Simulation summary

Calculations on RhSe (rhodium selenide) (#160) with r2SCAN yield an enthalpy of formation of -0.37 eV/atom.